LDA predicts that Ag₃Cu₃Sb₂ in Pmm2 has a volume of 16.4 Å³/atom.